We ran ωB97X-D3(BJ) on the reactant complex of the gas-phase protolysis WO(NH2)2Cl2 + NH3 → WO(NH2)3Cl + HCl (singlet) and found that its H–Cl separation for the bond created by the reaction is 2.71 Å and its Mayer bond order (MBO) of the H–Cl bond created during the reaction is 0.00. When the transition state of the gas-phase protolysis SiH2Cl2 + CH3SH → SiH2ClSCH3 + HCl (singlet path) is calculated with ωB97X-D3(BJ), the interatomic distance R(H-Cl) of the incipient bond is 1.78 Å and the Mayer bond order of the developing hydrogen–chlorine bond is 0.28. We ran ωB97X-D3(BJ) on the activated complex in the gas-phase protolytic reaction between WO$_2$ClI and HI that yields WO$_2$I$_2$ and HCl (singlet reaction channel) and found that its interatomic distance R(H-Cl) of the incipient bond is 1.70 Å and its Mayer bond order of the developing hydrogen–chlorine bond is 0.30. We ran ωB97X-D3(BJ) on the initial complex formed between AlCl3 and HBr in the gas phase before protolytic cleavage to AlBrCl2 and HCl (calculated as a singlet) and found that its H–Cl separation for the bond created by the reaction is 3.57 Å and its Mayer bond order (MBO) of the H–Cl bond created during the reaction is 0.00. When the activated complex in the gas-phase protolytic reaction between MoCl$_5$ and PH$_3$ that yields Mo(PH$_2$)Cl$_4$ and HCl (on the doublet potential energy surface) is calculated with ωB97X-D3(BJ), the interatomic distance R(H-Cl) of the incipient bond is 1.50 Å and the Mayer bond order of the developing hydrogen–chlorine bond is 0.52. When the activated complex in the gas-phase protolytic reaction between Sn(OH)$_2$Cl$_2$ and H$_2$O that yields Sn(OH)$_3$Cl and HCl (singlet reaction channel) is calculated with ωB97X-D3(BJ), the interatomic distance R(H-Cl) of the incipient bond is 1.48 Å and the Mayer bond order of the developing hydrogen–chlorine bond is 0.61. When the pre-reaction complex of the gas-phase protonolysis SnCl$_2$ + CH$_3$CH(CH$_3$)OH → Sn(CH$_3$CH(CH$_3$)O)Cl + HCl (in the singlet electronic state) is calculated with ωB97X-D3(BJ), the H–Cl separation for the bond created by the reaction is 2.51 Å and the Mayer bond order (MBO) of the H–Cl bond created during the reaction is 0.05.